Relaxed structures from a DFT study of CH3CHO adsorbed on Al/Cu-terminated η2-CuAl(001) (axes b < c < a)

They can include metastable forms and reference structures, such as a clean host or a free molecule. Learned potentials proposed many of the starting structures, and made any amorphous part.

A slab (Al60C2Cu55H4O), relaxed in rev-vdW-DF2 with the first 80 atoms held:
122
Lattice="11.861 0 0 -5.7262 10.3872 0 0 0 27.5" pbc="T T F"
Al 3.222 1.439 6
Cu 5.719 1.651 6.026
Al -0.295 3.516 6
Cu 2.202 3.728 6.026
Al 8.048 5.594 6
Cu -1.315 5.806 6.026
Al 4.531 7.671 6
Cu 7.028 7.883 6.026
Al 1.013 9.749 6
Cu 3.511 9.961 6.026
Al 8.217 1.863 6.053
Al 4.699 3.94 6.053
Al 1.182 6.018 6.053
Al -2.335 8.095 6.053
Al 6.008 10.173 6.053
Cu 1.074 1.818 7.314
Cu 9.417 3.895 7.314
Cu 5.9 5.973 7.314
Cu 2.382 8.05 7.314
Cu -1.135 10.128 7.314
Cu 10.333 1.429 7.399
Cu 6.815 3.507 7.399
Cu 3.298 5.584 7.399
Cu -0.219 7.662 7.399
Cu -3.737 9.739 7.399
Al 5.745 1.694 8.638
Al 2.228 3.772 8.638
Al -1.29 5.849 8.638
Al 7.054 7.926 8.638
Al 3.536 10.004 8.638
Al 2.954 0.985 8.86
Al -0.563 3.063 8.86
Al 7.78 5.14 8.86
Al 4.263 7.217 8.86
Al 0.745 9.295 8.86
Al 0.163 0.276 9.083
Al 8.507 2.353 9.083
Al 4.989 4.431 9.083
Al 1.472 6.508 9.083
Al -2.046 8.586 9.083
Cu 7.436 0.541 10.321
Cu 3.919 2.618 10.321
Cu 0.401 4.696 10.321
Cu -3.116 6.773 10.321
Cu 5.227 8.851 10.321
Cu 4.834 0.152 10.406
Cu 1.317 2.229 10.406
Cu -2.201 4.307 10.406
Cu 6.143 6.384 10.406
Cu 2.625 8.462 10.406
Al 9.552 0.107 11.668
Cu 0.189 0.319 11.694
Al 2.686 0.531 11.72
Al 6.035 2.185 11.668
Cu 8.532 2.397 11.694
Al -0.832 2.608 11.72
Al 2.517 4.262 11.668
Cu 5.015 4.474 11.694
Al 7.512 4.686 11.72
Al -1 6.34 11.668
Cu 1.497 6.551 11.694
Al 3.995 6.763 11.72
Al -4.518 8.417 11.668
Cu -2.02 8.629 11.694
Al 0.477 8.841 11.72
Cu 7.404 0.486 12.982
Cu 3.886 2.564 12.982
Cu 0.369 4.641 12.982
Cu -3.148 6.718 12.982
Cu 5.195 8.796 12.982
Cu 4.802 0.097 13.067
Cu 1.284 2.175 13.067
Cu -2.233 4.252 13.067
Cu 6.111 6.33 13.067
Cu 2.593 8.407 13.067
Al 0.214 0.362 14.305
Al 8.557 2.44 14.305
Al 5.04 4.517 14.305
Al 1.523 6.595 14.305
Al -1.995 8.672 14.305
Al 5.784 1.766 14.531
Al 2.263 3.838 14.531
Al -1.253 5.92 14.53
Al 3.562 10.087 14.522
Al 7.084 7.923 14.605
Al 2.984 1.038 14.73
Al 4.252 7.253 14.713
Al -0.537 3.106 14.753
Al 7.841 5.162 14.751
Al 0.771 9.346 14.756
Cu 5.461 9.234 16.011
Cu -3.838 9.638 15.993
Cu 10.29 1.268 16.083
Cu 6.729 3.377 16.077
Cu 3.213 5.436 16.07
Cu -0.302 7.524 16.07
Cu 7.702 0.978 16.179
Cu 4.176 3.069 16.186
Cu 0.652 5.114 16.178
Cu -2.88 7.233 16.198
Al 8.93 3.065 17.11
Al 5.444 5.219 17.116
Al 1.899 7.223 17.113
Al -1.656 9.291 17.119
Cu 3.032 1.121 17.212
Cu 4.351 7.386 17.193
Al 5.507 1.304 17.292
Cu -0.476 3.167 17.262
Al 1.947 3.292 17.264
Cu 7.867 5.337 17.252
Al -1.523 5.463 17.305
Cu 0.846 9.451 17.257
Al 3.369 9.638 17.319
Al 0.482 0.767 17.535
Al 6.869 7.751 17.62
O -5.47 10.243 19.019
C -4.913 8.97 19.301
H -3.824 9.079 19.51
H 5.183 8.186 20.294
C 6.249 8.365 20.508
H 6.71 7.405 20.788
H 6.308 9.047 21.373

A slab (Al60C2Cu55H4O), relaxed in rev-vdW-DF2 with the first 80 atoms held:
122
Lattice="11.861 0 0 -5.7262 10.3872 0 0 0 27.5" pbc="T T F"
Al 3.222 1.439 6
Cu 5.719 1.651 6.026
Al -0.295 3.516 6
Cu 2.202 3.728 6.026
Al 8.048 5.594 6
Cu -1.315 5.806 6.026
Al 4.531 7.671 6
Cu 7.028 7.883 6.026
Al 1.013 9.749 6
Cu 3.511 9.961 6.026
Al 8.217 1.863 6.053
Al 4.699 3.94 6.053
Al 1.182 6.018 6.053
Al -2.335 8.095 6.053
Al 6.008 10.173 6.053
Cu 1.074 1.818 7.314
Cu 9.417 3.895 7.314
Cu 5.9 5.973 7.314
Cu 2.382 8.05 7.314
Cu -1.135 10.128 7.314
Cu 10.333 1.429 7.399
Cu 6.815 3.507 7.399
Cu 3.298 5.584 7.399
Cu -0.219 7.662 7.399
Cu -3.737 9.739 7.399
Al 5.745 1.694 8.638
Al 2.228 3.772 8.638
Al -1.29 5.849 8.638
Al 7.054 7.926 8.638
Al 3.536 10.004 8.638
Al 2.954 0.985 8.86
Al -0.563 3.063 8.86
Al 7.78 5.14 8.86
Al 4.263 7.217 8.86
Al 0.745 9.295 8.86
Al 0.163 0.276 9.083
Al 8.507 2.353 9.083
Al 4.989 4.431 9.083
Al 1.472 6.508 9.083
Al -2.046 8.586 9.083
Cu 7.436 0.541 10.321
Cu 3.919 2.618 10.321
Cu 0.401 4.696 10.321
Cu -3.116 6.773 10.321
Cu 5.227 8.851 10.321
Cu 4.834 0.152 10.406
Cu 1.317 2.229 10.406
Cu -2.201 4.307 10.406
Cu 6.143 6.384 10.406
Cu 2.625 8.462 10.406
Al 9.552 0.107 11.668
Cu 0.189 0.319 11.694
Al 2.686 0.531 11.72
Al 6.035 2.185 11.668
Cu 8.532 2.397 11.694
Al -0.832 2.608 11.72
Al 2.517 4.262 11.668
Cu 5.015 4.474 11.694
Al 7.512 4.686 11.72
Al -1 6.34 11.668
Cu 1.497 6.551 11.694
Al 3.995 6.763 11.72
Al -4.518 8.417 11.668
Cu -2.02 8.629 11.694
Al 0.477 8.841 11.72
Cu 7.404 0.486 12.982
Cu 3.886 2.564 12.982
Cu 0.369 4.641 12.982
Cu -3.148 6.718 12.982
Cu 5.195 8.796 12.982
Cu 4.802 0.097 13.067
Cu 1.284 2.175 13.067
Cu -2.233 4.252 13.067
Cu 6.111 6.33 13.067
Cu 2.593 8.407 13.067
Al 0.214 0.362 14.305
Al 8.557 2.44 14.305
Al 5.04 4.517 14.305
Al 1.523 6.595 14.305
Al -1.995 8.672 14.305
Al 5.782 1.762 14.53
Al 2.265 3.842 14.529
Al 7.085 8.012 14.519
Al 3.572 10.075 14.535
Al -1.26 5.848 14.603
Al 7.769 5.18 14.716
Al 0.771 9.348 14.729
Al 2.982 1.027 14.756
Al -0.502 3.086 14.751
Al 4.29 7.267 14.754
Cu -2.877 7.162 16.027
Cu -0.319 7.558 15.994
Cu 10.248 1.302 16.077
Cu 6.734 3.359 16.071
Cu 3.218 5.443 16.068
Cu -3.778 9.576 16.089
Cu 7.697 0.995 16.192
Cu 4.171 3.034 16.176
Cu 0.64 5.156 16.197
Cu 5.49 9.288 16.172
Al 0.588 0.988 17.109
Al 8.968 3.149 17.115
Al 5.418 5.143 17.114
Al 1.867 7.214 17.106
Cu 7.872 5.311 17.195
Cu 0.827 9.43 17.207
Cu 3.045 1.084 17.267
Al 5.465 1.213 17.261
Cu -0.473 3.262 17.254
Al 1.997 3.383 17.304
Cu 4.361 7.372 17.254
Al 6.871 7.556 17.303
Al 3.301 9.614 17.296
Al -1.717 9.065 17.549
Al -1.458 5.689 17.621
O -1.841 8.197 19.063
C -1.472 6.852 19.339
H 0.668 7.202 19.562
H -2.288 6.396 19.937
C -0.185 6.804 20.146
H 0.058 5.772 20.447
H -0.266 7.43 21.051

A slab (Al60C2Cu55H4O), relaxed in rev-vdW-DF2 with the first 80 atoms held:
122
Lattice="11.861 0 0 -5.7262 10.3872 0 0 0 27.5" pbc="T T F"
Al 3.222 1.439 6
Cu 5.719 1.651 6.026
Al -0.295 3.516 6
Cu 2.202 3.728 6.026
Al 8.048 5.594 6
Cu -1.315 5.806 6.026
Al 4.531 7.671 6
Cu 7.028 7.883 6.026
Al 1.013 9.749 6
Cu 3.511 9.961 6.026
Al 8.217 1.863 6.053
Al 4.699 3.94 6.053
Al 1.182 6.018 6.053
Al -2.335 8.095 6.053
Al 6.008 10.173 6.053
Cu 1.074 1.818 7.314
Cu 9.417 3.895 7.314
Cu 5.9 5.973 7.314
Cu 2.382 8.05 7.314
Cu -1.135 10.128 7.314
Cu 10.333 1.429 7.399
Cu 6.815 3.507 7.399
Cu 3.298 5.584 7.399
Cu -0.219 7.662 7.399
Cu -3.737 9.739 7.399
Al 5.745 1.694 8.638
Al 2.228 3.772 8.638
Al -1.29 5.849 8.638
Al 7.054 7.926 8.638
Al 3.536 10.004 8.638
Al 2.954 0.985 8.86
Al -0.563 3.063 8.86
Al 7.78 5.14 8.86
Al 4.263 7.217 8.86
Al 0.745 9.295 8.86
Al 0.163 0.276 9.083
Al 8.507 2.353 9.083
Al 4.989 4.431 9.083
Al 1.472 6.508 9.083
Al -2.046 8.586 9.083
Cu 7.436 0.541 10.321
Cu 3.919 2.618 10.321
Cu 0.401 4.696 10.321
Cu -3.116 6.773 10.321
Cu 5.227 8.851 10.321
Cu 4.834 0.152 10.406
Cu 1.317 2.229 10.406
Cu -2.201 4.307 10.406
Cu 6.143 6.384 10.406
Cu 2.625 8.462 10.406
Al 9.552 0.107 11.668
Cu 0.189 0.319 11.694
Al 2.686 0.531 11.72
Al 6.035 2.185 11.668
Cu 8.532 2.397 11.694
Al -0.832 2.608 11.72
Al 2.517 4.262 11.668
Cu 5.015 4.474 11.694
Al 7.512 4.686 11.72
Al -1 6.34 11.668
Cu 1.497 6.551 11.694
Al 3.995 6.763 11.72
Al -4.518 8.417 11.668
Cu -2.02 8.629 11.694
Al 0.477 8.841 11.72
Cu 7.404 0.486 12.982
Cu 3.886 2.564 12.982
Cu 0.369 4.641 12.982
Cu -3.148 6.718 12.982
Cu 5.195 8.796 12.982
Cu 4.802 0.097 13.067
Cu 1.284 2.175 13.067
Cu -2.233 4.252 13.067
Cu 6.111 6.33 13.067
Cu 2.593 8.407 13.067
Al 0.214 0.362 14.305
Al 8.557 2.44 14.305
Al 5.04 4.517 14.305
Al 1.523 6.595 14.305
Al -1.995 8.672 14.305
Al 5.801 1.767 14.536
Al 2.264 3.83 14.53
Al -1.256 5.932 14.537
Al 7.142 7.908 14.577
Al 3.49 10.048 14.589
Al -0.527 3.129 14.73
Al 4.249 7.202 14.653
Al 2.985 1.034 14.75
Al 7.851 5.156 14.767
Al 0.761 9.377 14.796
Cu 5.451 9.163 15.821
Cu 10.27 1.32 15.969
Cu -3.86 9.626 16.044
Cu 6.721 3.379 16.095
Cu 3.199 5.429 16.057
Cu -0.289 7.534 16.091
Cu 4.163 3.048 16.195
Cu 0.646 5.123 16.166
Cu 7.786 0.978 16.325
Cu -2.875 7.267 16.275
Al 8.925 3.097 17.117
Al 5.416 5.237 17.102
Al 1.912 7.237 17.125
Cu 4.299 7.409 17.105
Al -1.612 9.319 17.11
Cu -0.491 3.187 17.235
Cu 2.979 1.107 17.265
Al 5.516 1.299 17.298
Al 1.936 3.306 17.267
Cu 7.832 5.379 17.276
Al -1.532 5.466 17.307
Cu 0.943 9.462 17.31
Al 0.382 0.787 17.398
Al 6.791 7.788 17.584
Al 3.828 9.808 17.6
O 5.499 10.178 18.648
C 6.231 8.992 19.199
H -3.786 10.068 19.653
H 5.472 8.411 19.753
C -4.573 9.486 20.166
H -4.081 8.624 20.646
H -5.007 10.123 20.955

A slab (Al60C2Cu55H4O), relaxed in rev-vdW-DF2 with the first 80 atoms held:
122
Lattice="11.861 0 0 -5.7262 10.3872 0 0 0 27.5" pbc="T T F"
Al 3.222 1.439 6
Cu 5.719 1.651 6.026
Al -0.295 3.516 6
Cu 2.202 3.728 6.026
Al 8.048 5.594 6
Cu -1.315 5.806 6.026
Al 4.531 7.671 6
Cu 7.028 7.883 6.026
Al 1.013 9.749 6
Cu 3.511 9.961 6.026
Al 8.217 1.863 6.053
Al 4.699 3.94 6.053
Al 1.182 6.018 6.053
Al -2.335 8.095 6.053
Al 6.008 10.173 6.053
Cu 1.074 1.818 7.314
Cu 9.417 3.895 7.314
Cu 5.9 5.973 7.314
Cu 2.382 8.05 7.314
Cu -1.135 10.128 7.314
Cu 10.333 1.429 7.399
Cu 6.815 3.507 7.399
Cu 3.298 5.584 7.399
Cu -0.219 7.662 7.399
Cu -3.737 9.739 7.399
Al 5.745 1.694 8.638
Al 2.228 3.772 8.638
Al -1.29 5.849 8.638
Al 7.054 7.926 8.638
Al 3.536 10.004 8.638
Al 2.954 0.985 8.86
Al -0.563 3.063 8.86
Al 7.78 5.14 8.86
Al 4.263 7.217 8.86
Al 0.745 9.295 8.86
Al 0.163 0.276 9.083
Al 8.507 2.353 9.083
Al 4.989 4.431 9.083
Al 1.472 6.508 9.083
Al -2.046 8.586 9.083
Cu 7.436 0.541 10.321
Cu 3.919 2.618 10.321
Cu 0.401 4.696 10.321
Cu -3.116 6.773 10.321
Cu 5.227 8.851 10.321
Cu 4.834 0.152 10.406
Cu 1.317 2.229 10.406
Cu -2.201 4.307 10.406
Cu 6.143 6.384 10.406
Cu 2.625 8.462 10.406
Al 9.552 0.107 11.668
Cu 0.189 0.319 11.694
Al 2.686 0.531 11.72
Al 6.035 2.185 11.668
Cu 8.532 2.397 11.694
Al -0.832 2.608 11.72
Al 2.517 4.262 11.668
Cu 5.015 4.474 11.694
Al 7.512 4.686 11.72
Al -1 6.34 11.668
Cu 1.497 6.551 11.694
Al 3.995 6.763 11.72
Al -4.518 8.417 11.668
Cu -2.02 8.629 11.694
Al 0.477 8.841 11.72
Cu 7.404 0.486 12.982
Cu 3.886 2.564 12.982
Cu 0.369 4.641 12.982
Cu -3.148 6.718 12.982
Cu 5.195 8.796 12.982
Cu 4.802 0.097 13.067
Cu 1.284 2.175 13.067
Cu -2.233 4.252 13.067
Cu 6.111 6.33 13.067
Cu 2.593 8.407 13.067
Al 0.214 0.362 14.305
Al 8.557 2.44 14.305
Al 5.04 4.517 14.305
Al 1.523 6.595 14.305
Al -1.995 8.672 14.305
Al 5.804 1.768 14.534
Al 2.264 3.831 14.53
Al -1.257 5.933 14.537
Al 7.141 7.906 14.578
Al 3.488 10.046 14.593
Al -0.527 3.128 14.729
Al 4.249 7.203 14.654
Al 2.988 1.035 14.751
Al 7.85 5.156 14.766
Al 0.76 9.377 14.796
Cu 5.454 9.162 15.821
Cu 10.271 1.319 15.972
Cu -3.857 9.629 16.035
Cu 6.721 3.378 16.096
Cu 3.2 5.431 16.057
Cu -0.293 7.536 16.091
Cu 4.163 3.046 16.194
Cu 0.646 5.127 16.166
Cu 7.791 0.975 16.334
Cu -2.88 7.267 16.273
Al 8.926 3.098 17.117
Al 5.414 5.232 17.106
Al 1.912 7.242 17.12
Cu 4.301 7.408 17.11
Al -1.618 9.318 17.118
Cu -0.49 3.194 17.232
Cu 2.979 1.109 17.269
Al 5.517 1.298 17.296
Al 1.941 3.313 17.27
Cu 7.832 5.376 17.274
Al -1.533 5.471 17.306
Cu 0.937 9.462 17.31
Al 0.395 0.804 17.392
Al 6.779 7.777 17.587
Al 3.855 9.803 17.61
O 5.541 10.192 18.651
C 6.341 9.045 19.186
H -4.58 9.503 19.548
H 4.654 7.951 20.022
C 5.594 8.426 20.351
H 6.213 7.642 20.817
H 5.348 9.178 21.12
